## Ti2VC [P63/mmc], (11-20) surface, 5.9 Å film
DFT-PBEsol results
computed band gap Eg: 0.00 eV

## Ni3Ga2Al [P-3m1], (11-20) surface, 8.1 Å film
BLYP results
computed band gap Eg: 0.00 eV

## TaVGe [P4/nmm]
PBEsol+DMFT results
computed band gap Eg: 0.00 eV

## AgLiCdSiSe₂S₂ [P1]
GW (G0W0@r²SCAN) results
computed band gap Eg: 2.63 eV

## In₂GaP₂As [P3̄m1], (101̄0) face, 9.9 Å thick
HSEsol results
computed band gap Eg: 0.00 eV

## ordered Cs₀.₈₇₅Na₀.₁₂₅Te [Cm]
sX-LDA results
computed band gap Eg: 1.31 eV

## Fe₂Ir₃Zn [P4/mmm], (101) face, 7.8 Å thick
DFT-HSE06 results
computed band gap Eg: 0.00 eV

## SrBeSbH [P3m1], (112̄0) face, 4.2 Å thick
HISS+SOC results
computed band gap Eg: 2.09 eV

## Ti3Nb3GeSi2 [P-62m], (10-10) surface, 11.8 Å film
rev-vdW-DF2 results
computed band gap Eg: 0.00 eV

## Ba4Sr4Ca5 [I4/m], (100) surface, 7.4 Å film
DFT-PBEsol results
computed band gap Eg: 0.00 eV

## MnNi₅Zn₆ [Immm]
HISS results
computed band gap Eg: 0.00 eV

## SnTe₃ [P4/mmm], (110) face, 9.4 Å thick
DFT-HSE06 results
computed band gap Eg: 0.00 eV

## PdNi, (001) film, about 9 Å thick ({311} on the underlying cubic axes), with Co for the outermost Pd
DFT-PBEsol results
computed band gap Eg: 0.00 eV

## BaAgSi [P6₃/mmc], (112̄0) face, 4.4 Å thick
DFT-r2SCAN results
computed band gap Eg: 0.00 eV

## Ir₄Co₅ [I4/mmm]
DFT-HSE06 results
computed band gap Eg: 0.00 eV

## MnNiS₄ [C2/m]
r²SCAN+rVV10 results
computed band gap Eg: 0.00 eV